According to DFT-PBEsol, rhombohedral GeSi9 in R3m (+0.8% uniaxial strain along [0001]) has an energy relative to the unstrained cell of 0.727 meV/atom and a uniaxial stress, positive in tension of 1.418 GPa.

Measurements on unstrained GaAs (F-43m) find a longitudinal speed of sound of 5.24 km/s and a transverse speed of sound of 3.35 km/s (300 K). Measurements on unstrained GaAs (cubic, F-43m) find a Debye temperature of 344 K. At the MACE-MPA-0+D3(BJ) (machine-learned potential) level, GaAs (on the lattice of GaP) shows a longitudinal speed of sound in a polycrystal of 5.242 km/s, a transverse speed of sound in a polycrystal of 2.390 km/s and an elastic Debye temperature of 294.4 K.

At the DFT-PBE level, tetragonal GeSi3O8 in P-4m2 shows a mean electron mass of 0.58 m_e.

According to DFT-r2SCAN, Ru3IrO8 in Cmmm (+1% biaxial strain in the (010) plane) has a strain normal to the (010) plane of -0.488 %.

According to DFT-PBE, hexagonal HfSiC2 in P63mc has a mean electron mass of 0.34 m_e.

At the DFT-PBE level, monoclinic SnMnN2 in C2/m shows a lattice constant a of 5.543 Å, a lattice constant b of 3.234 Å, a lattice constant c of 5.614 Å, a density of 7.033 g/cm³, a mean distance to the nearest neighbour of 2.257 Å and a β of the conventional cell of 108.9 °.

At the DFT-PBE level, orthorhombic Zn3Ca2O5 in Immm (at 16 GPa) shows a longest distance from O to its first shell of neighbours of 2.039 Å and a change in volume of -11.08 %.

According to DFT-r2SCAN, a 2D sheet of SnAsSe3 (+1.2% uniaxial strain in its plane, at right angles to a shortest lattice vector) has an ionization energy of 5.26 eV.

According to MACE-MPA-0 (machine-learned potential), tetragonal NbPbSr2O6 in P4/mmm has a volume of 15.4 Å³/atom.

According to rSCAN, a 2D sheet of SnTiTeSSe2 (+1% biaxial strain in its plane) has a theoretical band gap of 0.21 eV.

At the HSE06+D3(BJ) level, tetragonal Pb2NaRbCl6 in P4/mmm (at 1.5 GPa) shows a theoretical smallest direct gap of 2.081 eV.

According to r²SCAN+rVV10, trigonal As3Ga3N4Sb2 in P3m1 (at 3 GPa) has a density of states within about 0.4 eV of the Fermi level of 0.319 states/eV per atom.